Computed values

Compound; Symmetry; Functional; Result
scheelite-type SrZnF₄; -; r2SCAN meta-GGA; "shear modulus G 20.0 GPa; modulus of elasticity in tension 54.4 GPa; Poisson's coefficient ν 0.36; volumetric mass density 4.41 g/cc; incompressibility K 65.7 GPa; universal anisotropy index A^U 1.6"
tetragonal SrCoSn₃; I4mm, No. 107; r2SCAN meta-GGA; ΔE_f -0.3 eV/atom